{"formula": "KWSe2", "sg": "P-1, no. 2", "xc": "DFT-r2SCAN", "electronic dielectric constant": 10.55, "min. optical phonon freq. [1/cm]": 33, "maximum phonon frequency ω_max at Γ (with NAC) [1/cm]": 301, "largest principal refractive index": 3.78, "average transverse effective charge of tungsten [e]": -0.19}